Computed values

Task: estimate the RPBE ΔSCF on r2SCAN+rVV10 geometries result for a surface Mo atom (bonded to 10 Mo, and to 2 C of the adsorbate; 0.1 Å above the adsorbate-free surface's top heavy atom; one of 2 alike) beside intact adsorbed Ru(EtCp)2 on clean (110) surface of molybdenum (areal coverage of 0.89 per square nanometer) (remark: its lab check passed, but had no case like this; partly dissociated, with a bond stretched by over 18%).
Answer: Mo 3d5/2 binding energy (referenced to the Fermi level, calibrated to one measured line) 227.69 eV and Mo 3d5/2 core-level shift with respect to the substrate line -0.21 eV